First-principles data

dissociative electron ionisation of an isolated WOI₂ molecule into WI₂⁺, atomic oxygen and 2 outgoing electrons by PBE0-D3(BJ)//ωB97X-D3(BJ) (remark: not checked against measurements) → thermochemical threshold Eth(0 K) 15.14 eV
dissociative electron attachment to gas-phase TaF₂Cl₂ yielding TaFCl₂⁻ + F by ωB97M-V//ωB97X-D3(BJ) (remark: not checked against measurements) → thermochemical threshold Eth(0 K) 4.64 eV
the gas-phase dissociative ionization e⁻ + MoF5(NH2) → MoF4(NH2)⁺ + F + 2 e⁻ by ωB97M-V//ωB97X-D3(BJ) (remark: not checked against measurements) → thermochemical threshold Eth(0 K) 12.61 eV
gas-phase dissociative electron attachment e⁻ + B(vinyl)2 → B(vinyl) + C2H3⁻ by ωB97M-V//ωB97X-D3(BJ) (remark: not checked against measurements) → thermochemical threshold Eth(0 K) 3.33 eV
gas-phase EI fragmentation pathway SnFBr + e⁻ → SnF + Br⁺ + 2e⁻ by B2GP-PLYP-D3(BJ)//ωB97X-D3(BJ) (remark: not checked against measurements) → thermochemical threshold Eth(0 K) 15.16 eV
gas-phase dissociative ionization e⁻ + PbMe → Pb⁺ + CH3 + 2 e⁻ by B2GP-PLYP-D3(BJ)//ωB97X-D3(BJ) (remark: not checked against measurements) → thermochemical threshold Eth(0 K) 8.52 eV
gas-phase dissociative electron attachment e⁻ + SiMe(vinyl) → Si(vinyl)⁻ + CH3 by CCSD(T)//ωB97X-D3(BJ) (remark: not checked against measurements) → thermochemical threshold Eth(0 K) 2.04 eV
gas-phase dissociative ionization e⁻ + Zr(tBu)Cl3 → ZrCl3⁺ + tBu + 2 e⁻ by PBE0-D3(BJ)//ωB97X-D3(BJ) (remark: not checked against measurements) → thermochemical threshold Eth(0 K) 10.35 eV
dissociative electron attachment to gas-phase SiCl(OH)₃ yielding Si(OH)₃⁻ + Cl by ωB97M-V//ωB97X-D3(BJ) (remark: not checked against measurements) → thermochemical threshold Eth(0 K) 3.72 eV
gas-phase dissociative ionization e⁻ + GeCl4(py) → GeCl3(py)⁺ + Cl + 2 e⁻, py: pyridine by B2GP-PLYP-D3(BJ)//ωB97X-D3(BJ) (remark: not checked against measurements) → thermochemical threshold Eth(0 K) 9.02 eV
dissociative electron ionisation of isolated Co(CO)₂(NO)(OH₂) (products: Co(CO)₂(NO), H₂O⁺, 2 e⁻) by B2GP-PLYP-D3(BJ)//ωB97X-D3(BJ) (remark: not checked against measurements) → thermochemical threshold Eth(0 K) 13.04 eV
gas-phase ion-pair formation e⁻ + Hf(vinyl)Cl3 → Hf(vinyl)Cl2⁺ + Cl⁻ + e⁻ by r2SCAN-D4//ωB97X-D3(BJ) (remark: not checked against measurements) → thermochemical threshold Eth(0 K) 8.61 eV
the gas-phase dissociative ionization e⁻ + Ir(O2CH)3 → Ir(O2CH)2⁺ + O2CH + 2 e⁻ by PBE0-D3(BJ)//ωB97X-D3(BJ) (remark: not checked against measurements) → thermochemical threshold Eth(0 K) 11.82 eV
the gas-phase dissociative ionization e⁻ + SnCl3(NHtBu) → SnCl3⁺ + NHtBu + 2 e⁻ by PBE0-D3(BJ)//ωB97X-D3(BJ) (remark: not checked against measurements) → thermochemical threshold Eth(0 K) 11.43 eV
gas-phase dissociative electron attachment e⁻ + IrCp(CO)(PH3) → Ir(CO)(PH3) + Cp⁻ by PBE0-D3(BJ)//ωB97X-D3(BJ) (remark: not checked against measurements) → thermochemical threshold Eth(0 K) 2.16 eV
gas-phase dissociative electron attachment e⁻ + Si(OMe)(OEt) → Si(OEt)⁻ + OCH3 by B2GP-PLYP-D3(BJ)//ωB97X-D3(BJ) (remark: not checked against measurements) → thermochemical threshold Eth(0 K) 4.38 eV
gas-phase dissociative ionization e⁻ + InMe(OAc) → InMe + OAc⁺ (rearranged) + 2 e⁻ by CCSD(T)//ωB97X-D3(BJ) (remark: not checked against measurements) → thermochemical threshold Eth(0 K) 10.58 eV
gas-phase EI fragmentation pathway SiFBrI₂ + e⁻ → SiBrI₂ + F⁺ + 2e⁻ by B2GP-PLYP-D3(BJ)//ωB97X-D3(BJ) (remark: not checked against measurements) → thermochemical threshold Eth(0 K) 23.50 eV
F⁻ production by DEA to gas-phase SbFBr with SbBr as the neutral fragment by CCSD(T)//ωB97X-D3(BJ) (remark: not checked against measurements) → thermochemical threshold Eth(0 K) 0.96 eV
dissociative electron ionisation of an isolated PtOCl₂ molecule into PtOCl⁺, atomic chlorine and 2 outgoing electrons by B2GP-PLYP-D3(BJ)//ωB97X-D3(BJ) (remark: not checked against measurements; a ground state's spin is unsure) → thermochemical threshold Eth(0 K) 12.62 eV
gas-phase ion-pair formation e⁻ + NiCpF → NiF⁻ + Cp⁺ + e⁻ by PBE0-D3(BJ)//ωB97X-D3(BJ) (remark: not checked against measurements; a ground state's spin is unsure) → thermochemical threshold Eth(0 K) 10.43 eV
gas-phase ion-pair formation e⁻ + PtMe → Pt⁻ + CH3⁺ + e⁻ by B2GP-PLYP-D3(BJ)//ωB97X-D3(BJ) (remark: not checked against measurements) → thermochemical threshold Eth(0 K) 10.78 eV
gas-phase ion-pair formation e⁻ + InMe2(SiMe3) → InMe(SiMe3)⁺ + CH3⁻ + e⁻ by r2SCAN-D4//ωB97X-D3(BJ) (remark: not checked against measurements) → thermochemical threshold Eth(0 K) 7.94 eV
gas-phase dissociative attachment (e + MgCl(NH₂) → NH₂ + MgCl⁻) by CCSD(T)//ωB97X-D3(BJ) (remark: not checked against measurements) → thermochemical threshold Eth(0 K) 2.00 eV